DFT results

formula & space group & system & theory & result \\
\hline
InGa3PSb3 & No. 38 & -3% (100) biaxial strain & r2SCAN & a 4.384 Å; unit-cell parameter b 8.313 Å; length of lattice vector c 11.79 Å; volumetric mass density 5.567 g/cm3; nearest-neighbor distance averaged over all atoms 2.498 Å; shortest bond length from Sb to its first coordination sphere 2.564 Å \\
ZrIn6 & No. 225 & - & r2SCAN & a 8.906 Å; volumetric mass density 7.336 g/cm3; nearest-neighbor distance averaged over all atoms 3.149 Å \\
Ba2Cu2BiAs & No. 187 & 1 GPa & r2SCAN & a 9.011 Å; length of lattice vector c 9.363 Å; volumetric mass density 6.917 g/cm3; nearest-neighbor distance averaged over all atoms 2.824 Å; shortest bond length from Cu to its first coordination sphere 2.421 Å; distance from Cu to its farthest first-shell neighbor 2.752 Å \\
Ti2FeAuCo2Al2 & No. 115 & -1.5% (001) biaxial strain & PBEsol & a 3.950 Å; length of lattice vector c 6.582 Å; volumetric mass density 8.414 g/cm3; nearest-neighbor distance averaged over all atoms 2.517 Å; shortest bond length from Al to its first coordination sphere 2.505 Å; distance from Al to its farthest first-shell neighbor 3.010 Å \\
MgY2Ni4Ge3 & No. 115 & - & r2SCAN & a 4.038 Å; length of lattice vector c 9.896 Å; volumetric mass density 6.739 g/cm3; nearest-neighbor distance averaged over all atoms 2.499 Å \\
Sr2NiTaO6 & No. 225 & spin polarisation off & r2SCAN & a 7.828 Å; volumetric mass density 7.075 g/cm3; nearest-neighbor distance averaged over all atoms 2.109 Å \\
La5P4Sb & No. 12 & +1% (001) biaxial strain & PBEsol & a 14.39 Å; unit-cell parameter b 4.319 Å; length of lattice vector c 10.48 Å; volumetric mass density 5.515 g/cm3; nearest-neighbor distance averaged over all atoms 2.987 Å; shortest bond length from Sb to its first coordination sphere 3.138 Å \\
Ni7AlGe2 & No. 139 & - & r2SCAN & a 3.688 Å; length of lattice vector c 18.03 Å; volumetric mass density 7.897 g/cm3; nearest-neighbor distance averaged over all atoms 2.357 Å; shortest bond length from Al to its first coordination sphere 2.478 Å; distance from Al to its farthest first-shell neighbor 2.608 Å \\
Zr6FeGaSn & P-6 & -2% biaxial strain in the (0001) plane & r2SCAN & a 7.788 Å; length of lattice vector c 3.472 Å; volumetric mass density 7.208 g/cm3; nearest-neighbor distance averaged over all atoms 2.754 Å; shortest bond length from Sn to its first coordination sphere 3.013 Å; distance from Sn to its farthest first-shell neighbor 3.472 Å \\
CoNiRhSe4 & No. 8 & - & r2SCAN & a 12.17 Å; unit-cell parameter b 3.586 Å; length of lattice vector c 6.242 Å; β angle of the conventional unit cell 118.8 ° \\
Pt3AuSb8 & No. 148 & - & r2SCAN & a 9.272 Å; length of lattice vector c 11.37 Å; volumetric mass density 10.34 g/cm3; nearest-neighbor distance averaged over all atoms 2.700 Å \\
Fe14AlSn & No. 65 & -2% (010) biaxial strain & PBEsol & a 5.700 Å; unit-cell parameter b 8.088 Å; length of lattice vector c 7.811 Å; volumetric mass density 8.554 g/cm3; nearest-neighbor distance averaged over all atoms 2.385 Å; shortest bond length from Al to its first coordination sphere 2.474 Å \\